Calculated properties

Cd5PbSe6 (P3m1) was studied in PET-OMAD-S (machine-learned potential), where its formation enthalpy equals -0.51 eV atom⁻¹.
Within PET-OMat-S (machine-learned potential), Si4GeSn3 (P2) (remark: without LO-TO splitting) is found to have a highest Γ-point phonon frequency of 406 cm⁻¹.
Al3AsP2 (P3m1) (ε_[0001] = +0.5%, uniaxial) was studied in PBEsol, where its ⟨ε_⊥⟩ equals -0.107 %.
AlO6Pr2Ti (R-3) (ε_[0001] = +1%, uniaxial) was studied in PBE, where its atomic volume equals 11.6 Å3/atom.
AlFePtRh (Pmmm) was studied in r²SCAN+rVV10 (remark: doubtful: it includes the strain energy of another functional's geometry), where its formation enthalpy equals -0.66 eV atom⁻¹.
Within PBE, Ge2S2Sb2Te3 (Cm) (at 2 gigapascals) is found to have an atomic volume of 27.9 Å3/atom.
Within LDA, GeI3K (R3m) (at the lattice parameters of TlGeI3) is found to have an orientationally averaged effective hole mass (harmonic average) of 0.109 mₑ.
Co8NbTa2Ti (R3m) was studied in PBEsol, where its electronic density of states near the Fermi level (within about 0.4 eV) equals 1.411 states/eV per atom, its DOS spin polarization near E_F equals -6.03 % and its max. atomic spin moment m_s equals 0.221 μB.
Within LDA, CsKSe (F-43m) is found to have a G_VRH of 5.18 GPa, an aggregate Young's modulus Y (VRH) of 14.16 GPa, a second-order elastic constant C11 of 27.97 GPa, a second-order elastic constant C12 of 12.64 GPa and a second-order elastic constant C44 of 3.97 GPa.
Within HSE06+D3(BJ)-ATM, akimotoite (MgSiO3) (R-3) is found to have a computed E_g^dir of 8.117 eV. In experiments on MgSiO3 (enstatite, Pbca), the band gap is 8.8 eV (300 K, normal-incidence specular reflectance).
InI3O9 (P63) was studied in r²SCAN, where its frequency of the lowest Γ-point optical mode (negative values denote imaginary frequencies) equals 45.38 cm⁻¹, its mean electronic dielectric constant ε_∞ equals 3.552, its isotropically averaged refractive index n(λ → ∞) equals 1.885 and its linear birefringence (e-ray index minus o-ray index) equals -0.124.
Within r²SCAN, Al8C3Si3 (C2/m) (remark: doubtful: it includes the strain energy of another functional's geometry) is found to have a formation enthalpy of 0.15 eV atom⁻¹.
GeSiTiZr (Pmm2) was studied in WC (remark: doubtful: it includes the strain energy of another functional's geometry), where its formation enthalpy equals -0.58 eV atom⁻¹.
Within PBE, MgN2Zn2 (P-3m1) is found to have an atomic volume of 11.3 Å3/atom.
Within PBEsol, AlCHfNb (P-3m1) (ε_[0001] = +1.5%, uniaxial) is found to have an atomic volume of 15.4 Å3/atom.
Within PBEsol, MgCu2-type Al2Er (remark: doubtful) is found to have an electronic density of states near the Fermi level (within about 0.2 eV) of 2.134 states/eV per atom and a DOS spin polarization near E_F of -74.48 %.
Ru4Pt2NiAl7 (P4mm) (at 12 GPa) was studied in PBEsol, where its atomic volume equals 12.6 Å3/atom.
Within PBE, Lu2IrCoC2 (Pmmm) (remark: doubtful: it includes the strain energy of another functional's geometry) is found to have a formation enthalpy of -0.41 eV atom⁻¹.
O2Sn (Fd-3m) was studied in PBEsol, where its electron effective mass m* equals 0.25 mₑ. In experiments on O2Sn (P42/mnm), the electron mass is 0.3 m_e (density-of-states).
Within MACE-MPA-0 (machine-learned potential), AlAuZn (F-43m) (remark: without LO-TO splitting) is found to have a highest Γ-point phonon frequency of 218 cm⁻¹.
AsNb2O10Ta (P-4) was studied in PBE (remark: doubtful), where its orientationally averaged effective hole mass (harmonic average) equals 2.301 mₑ.
Cd2MnS3 (I-4m2) (at the lattice parameters of MnHg2S3) was studied in HSE06, where its max. atomic spin moment m_s equals 4.207 μB.
Within MS2, RhAl2 (Fm-3m) is found to have an atomic volume of 16.5 Å3/atom.
Within revTPSS, KO12P3Sn4 (R3c) ((0001) in-plane biaxial strain of -1.2%) is found to have an electron effective mass m* of 1.96 mₑ.